molybdenum disulfide, In substituting for Mo in a sheet, site fraction 1/12 | DFT-PBEsol (remark: doubtful: the moment doesn't fit the electron count, so bands are partly filled on this k-mesh) | net spin magnetic moment per cell: 1.477 μ_B | largest on-site spin moment: 0.145 μ_B
ScAl₃O₆ (space group R3), N substituting for O (site 2 of 2), 16.7% N substitution | DFT-r2SCAN | net spin magnetic moment per cell: 1 μ_B
perovskite cesium cadmium fluoride, O substituting for F, 16.7% O substitution | DFT-PBEsol | net spin magnetic moment per cell: 1 μ_B | largest on-site spin moment: 0.771 μ_B
gallium fluoride (space group R-3c), Cd substituting for Ga, site fraction 1/8 | DFT-PBE | net spin magnetic moment per cell: 1 μ_B | largest on-site spin moment: 0.161 μ_B
ferroelectric lithium tantalate (space group R3c), neutral Ta-on-Li antisite, periodic cell with 40 atoms | DFT-PBE | net spin magnetic moment per cell: 2 μ_B | largest on-site spin moment: 0.699 μ_B
Na3LiAl4O8 (space group C2), neutral Al vacancy (site 1 of 3), 32-atom cell | DFT-r2SCAN | net spin magnetic moment per cell: 3 μ_B | largest on-site spin moment: 0.608 μ_B
CsRb₃H₄ (space group Pm-3m), neutral vacant Rb site, periodic cell with 32 atoms | DFT-PBEsol (remark: doubtful: the moment doesn't fit the electron count, so bands are partly filled on this k-mesh) | net spin magnetic moment per cell: 0.713 μ_B | largest on-site spin moment: 0.093 μ_B
Sr₂LaRuO₆ (space group R-3), neutral La-on-Sr antisite, periodic cell with 30 atoms | DFT-r2SCAN (remark: not the ground state) | net spin magnetic moment per cell: 8 μ_B | largest on-site spin moment: 1.527 μ_B
BSbO₄ (space group I4₁/amd), Mo substituting for Sb, 25% Mo substitution | DFT-PBEsol | net spin magnetic moment per cell: 0.969 μ_B | largest on-site spin moment: 0.525 μ_B
Pb₂HfTiO₆ (space group Amm2), Nb substituting for Hf, site fraction 1/4 | DFT-r2SCAN (remark: doubtful) | net spin magnetic moment per cell: 1 μ_B | largest on-site spin moment: 0.280 μ_B
Ba2ScTaO6 (space group P4/mmm), Cl substituting for O (next to 1 Ta), 1 in 24 | r2SCAN+D3(BJ) (remark: doubtful) | net spin magnetic moment per cell: 0.111 μ_B | largest on-site spin moment: 0.011 μ_B
Mg₃ZnO₄ (space group Cmmm), neutral vacant Mg site (site 1 of 2), periodic cell with 32 atoms | DFT-r2SCAN | net spin magnetic moment per cell: 1.999 μ_B | largest on-site spin moment: 0.231 μ_B
ScAl₃N₄ (space group Cm), Hf substituting for Sc (site 2 of 2), site fraction 1/4 | DFT-PBE | net spin magnetic moment per cell: 0.935 μ_B | largest on-site spin moment: 0.202 μ_B
Zn₃S₂Se (space group Cm), Sb substituting for S (site 1 of 4), 12.5% Sb substitution | DFT-PBEsol (remark: doubtful) | net spin magnetic moment per cell: 0.113 μ_B | largest on-site spin moment: 0.027 μ_B
Na₂ZnSe₂ (space group Ibam), N substituting for Se, 25% N substitution | PBE+D4 | net spin magnetic moment per cell: 1 μ_B | largest on-site spin moment: 0.871 μ_B
diamond (carbon), P at a substitutional site, site fraction 1/32 | DFT (LDA) (remark: doubtful) | net spin magnetic moment per cell: 0.000 μ_B | largest on-site spin moment: 0.000 μ_B
AlGaO3 (space group P-1), Pb substituting for Al, 1 in 6 | DFT-r2SCAN (remark: doubtful) | net spin magnetic moment per cell: 1 μ_B
Al₅GaN₆ (space group P31m), neutral vacant N site (site 2 of 3), periodic cell with 36 atoms | DFT-PBEsol | net spin magnetic moment per cell: 0.998 μ_B | largest on-site spin moment: 0.041 μ_B
tin carbide (space group P6₃mc), vanadium substituting for Sn (site 2 of 2), 25% V doping, +0.8% biaxial strain in the (0001) plane | DFT-PBEsol | net spin magnetic moment per cell: 1 μ_B
GeSi₂N₄ (space group Pm), C substituting for N (site 3 of 8), 12.5% C substitution | DFT-PBE | net spin magnetic moment per cell: 1 μ_B | largest on-site spin moment: 0.353 μ_B
Hf₂N₂S (space group P-3m1), C substituting for N, 16.7% C substitution | DFT-PBE (remark: doubtful) | net spin magnetic moment per cell: 0.139 μ_B | largest on-site spin moment: 0.036 μ_B
Cd3SSe2 (space group P3m1), Sb substituting for Cd (site 6 of 6), 1 in 18 | DFT-PBE (remark: doubtful: the moment doesn't fit the electron count, so bands are partly filled on this k-mesh) | net spin magnetic moment per cell: 0.778 μ_B | largest on-site spin moment: 0.167 μ_B
zinc metasilicate (space group R32), Sb substituting for Si, site fraction 1/8 | DFT-PBE | net spin magnetic moment per cell: 0.924 μ_B | largest on-site spin moment: 0.216 μ_B
NaSnSb (space group P63mc), neutral Sn vacancy, 24-atom cell | DFT-PBE (remark: doubtful: the moment doesn't fit the electron count, so bands are partly filled on this k-mesh) | net spin magnetic moment per cell: 0.680 μ_B | largest on-site spin moment: 0.219 μ_B